According to PBEsol on HSE06 geometries, an N dangling bond (backed by two Si) (charge +1; 0.7 Å into the Si from the interface; nearest its centre are N at 0.0 Å, Si at 1.7 Å and Si at 1.8 Å) in a stack of Si3N4/Si(001) (remark: atoms' shifts narrowly missed their lab check; one small model of the interface) has an initial-state N 1s binding energy shift due to the defect, for a single atom 3.0 Å from the defect centre of 0.38 eV, an initial-state Si 2p binding energy shift due to the defect, for a single atom 3.0 Å from the defect centre of 0.22 eV, an initial-state N 1s binding energy shift due to the defect, for a single atom 3.2 Å from the defect centre of 0.71 eV, a defect-induced initial-state Si 2p binding-energy shift for one atom 3.5 Å from the defect center (lower-valued of 2 site types at that distance) of 0.19 eV, a defect-induced Si 2p core-level binding energy shift (initial-state approximation, single atom at 3.5 Å from the defect centre, higher-valued of 2 groups there) of 0.62 eV and an initial-state Si 2p binding energy shift due to the defect, for a single atom 3.8 Å from the defect centre of 0.83 eV.